Simulation summary

HSE06 on r2SCAN geometries predicts that an O atom (bonded to 2 In and 2 Ga; 2.72 Å from the defect) at interstitial H (charge -1; as H on metal; nearest metals Ga at 1.6 Å, Ga at 1.8 Å, Ga at 2.9 Å, Ga at 3.1 Å and In at 3.2 Å) in a-InGaO (In:Ga = 1:2) (remark: such values missed their lab check; a learned potential made the glass; usually not the lowest form at this charge; includes a lasting rearrangement of the glass) has a ¹⁷O QCC (C_Q) of 3.13 MHz.

r2SCAN+rVV10 gives hydroxylated monoclinic ZrO2(001), with 7.5 bridging OH per nm², after adsorbing 0.9 HF per nm² (1.07 nm² cell) (remark: from a provisional projection) a mean ICOHP of the intact O–Zr back bonds before modification, for surface O bonded to 1 H of the added atoms of -6.25 eV and a mean ICOHP of the intact O–Zr back bonds after modification, for surface O bonded to 1 added H of -3.72 eV.

rev-vdW-DF2 predicts that the band of the antisymmetric Ru-C stretch of CH bonded to two C and Ru (one mode per cell) at the reacting site after the step O-H* + RuCp2 → O-Ru(C5H5)* + CpH on hydroxyl-terminated monoclinic HfO2(-111) with 2.3 terminal and 2.3 bridged OH per nm² (slab model with a cell area of 1.3 nm²) (remark: not checked against measurements; the product may have lower forms; less sure, as it couples to atoms that were held) has an integrated IR absorption intensity per cell, polarised along the surface normal of 6.6 km/mol.

HISS predicts that C on Si's site near the interface of nitrided SiO2 on the polar faces of 4H-SiC (2.7 Å into the amorphous SiO2 from interface 2, the C face, (000-1), of 4H-SiC against nitrided SiO2, at a site bonded to 4 O, Fermi level at the VBM of 4H-SiC, against graphite and Si) (remark: one site in one model; not checked against measurements) has a formation energy, charge state 0 of 7.18 eV.

DD-PBE0 on HSE06 geometries gives a defect pair of a zinc dopant on an aluminum site and a zinc dopant on an aluminum site (ZnAl–ZnAl) in sapphire (alumina) (charge +1, spin 3/2, about C1 symmetry, nucleus: Zn with 6 O at 1.92 to 2.14 Å, part of the defect, 2.05 Å from the atom with the most spin) (remark: the ground state is unsure) a ⁶⁷Zn electric quadrupole coupling e²qQ/h of 17.8 MHz and a N↑ − N↓ in the atom's Voronoi cell of 0.132 electrons.

r2SCAN+rVV10 on rev-vdW-DF2 geometries predicts that an ordered monolayer of the thiol C6H6S (R-SH → RS* + ½ H2, R = phenyl) on bare WC(0001), ending in W (molecules packed at 4.55 per nm², 2 to a cell) (remark: not checked against measurements) has a ΔE_rxn per molecule (vs uncoated surface + gas, negative if favourable) of -2.82 eV and a bare-substrate work function of 5.15 eV.

r2SCAN predicts that an O atom (bonded to 4 In; 3.82 Å from the defect) at an O vacancy holding two H (charge +2; as one H on metal and a hydroxyl; the missing O was bonded to 2 In and 2 Zn; nearest metals In at 2.1 Å, In at 2.1 Å, Zn at 2.2 Å, Zn at 2.5 Å and Ga at 3.4 Å) in melt-quenched amorphous InGaZnO4 (quench rate 3 K/ps) (remark: such values missed their lab check; a learned potential made the glass; the sign means little, as η is near 1) has a ¹⁷O QCC (C_Q) of -1.18 MHz and a quadrupolar asymmetry of 0.93.

rev-vdW-DF2 predicts that the reaction IrCl(CO)3* → IrCl(CO)2* + CO* on Si-terminated IrSi(011) (axes b < a < c) precovered with 19.1 Ir per nm² (periodic surface cell of 1.57 square nanometres) (remark: this method missed its lab check on clean surfaces' barriers) has an E_TS relative to the gas-phase reactant of -3.53 eV.

PBEsol on rescaled r2SCAN geometries predicts that the defect pair of aluminum and off-center chlorine, each replacing one ruthenium atom, in ruthenium (P6$_{3}$/mmc) (supercell of 96 sites, pair distance 3.15 Å, ideal sites 2.65 Å apart, no shared host neighbours, Cl with 4 neighbouring Ru) (remark: the same calculation in r2SCAN missed its lab check on indium's pairs in Cu and Ag; may include binding to the vacancy beside Cl; the interaction reaches far, so further shells and periodic images may matter) has a pair binding energy (positive when binding is favorable) of 0.248 eV.

r2SCAN+rVV10 gives the band of the symmetric Mo-N stretch of NH2 bonded to two Mo (one mode per cell) at the reacting site after the step NH3 → NH2* + H* (NH3 dissociates at a bond to H) on clean Mo(110) (slab model with a cell area of 1.1 nm²) (remark: such values missed their lab check in r2SCAN+rVV10; the product may have lower forms) a harmonic vibrational frequency of 522 cm⁻¹ and a harmonic freq. (deuterated, H → D) of 494 cm⁻¹.

RPBE + harmonic transition-state theory on rescaled rev-vdW-DF2 geometries and vibrations predicts that inward diffusion of O at the Si-terminated (10-11) facet of the hexagonal phase of MoSi2 (adsorbed oxygen at 5.6 atoms per nm² (4 per cell), only the most loosely bound atom leaving the adlayer, from its most favorable surface site to its most favorable site at most 2.15 Å below the surface) (remark: not checked against measurements; rough, as the saddle is mainly a motion of other atoms; the saddle leads to a state with a displaced host atom) has a log₁₀ k (T = 200 °C, k in s⁻¹) of -9.8, a log₁₀ k (T = 300 °C, k in s⁻¹) of -5.7 and a log₁₀ k (T = 400 °C, k in s⁻¹) of -2.8.

r2SCAN predicts that Th diffusion along the Σ9 (114)[1-10] STGB in fcc Ir (remark: this method missed its lab check) has an energy of substitutional Th above the most favourable Th configuration there of 0.03 eV and an excess energy of the Th_Ir–V_Ir defect complex over the most favorable Th state there of 0.00 eV.

r2SCAN-D4//ωB97X-D3(BJ) gives the reactant complex of the gas-phase ligand exchange HfHI3 + AlH3 → HfH2I2 + AlH2I (singlet) (remark: not checked against measurements) an enthalpy relative to the separated reactants at 298 K of -173.1 kJ mol⁻¹.

HSE06 predicts that a defect pair of a sulfur dopant on a nitrogen site and a sulfur dopant on a nitrogen site (SN–SN) in aluminum nitride (charge -1, spin 1/2, about Cs symmetry, nucleus: N with 4 Al at 1.85 to 1.91 Å, 3.25 Å from the atom with the most spin) has an isotropic ¹⁴N hfcc of 32.0 MHz, a ¹⁴N dipolar HFCC A_dip (A∥ = A_iso + 2A_dip) of 2.21 MHz, a ¹⁴N nuclear quadrupole coupling constant of -0.25 MHz, a η_EFG of 0.24, a N↑ − N↓ in the atom's Voronoi cell of 0.062 electrons and a local s-channel spin population (PAW-sphere projection) of 0.010 electrons.

harmonic transition-state theory on rev-vdW-DF2 gives Al(CH3)Cl* → Al(CH3)* + Cl* on the Al-terminated Ni2Al3(10-11) surface (remark: this method missed its lab check on barriers) a log10 of the forward rate constant in s⁻¹ at 200 °C of 12.2, a log10 of the forward rate constant in s⁻¹ at 300 °C of 12.3, a log10 of the forward rate constant in s⁻¹ at 400 °C of 12.3 and a 300 °C reverse rate constant per site at unit coverages, log10(k/s⁻¹) of 8.0.

LAK on r2SCAN geometries gives an O atom (bonded to 3 In; 3.10 Å from the defect) at an O vacancy holding one H (charge -1; as H on metal; the missing O was bonded to 2 In and 1 Ga; nearest metals Ga at 1.9 Å, In at 2.2 Å, In at 2.3 Å, In at 3.0 Å and In at 3.6 Å) in a-InGaO (In:Ga = 2:1) (remark: such values missed their lab check; a learned potential made the glass; it may ionize in a larger cell; metals trap two of the electrons, and in HSE06 such forms are almost never as stable as charge +1; includes a lasting rearrangement of the glass) a ¹⁷O QCC (C_Q) of 5.72 MHz.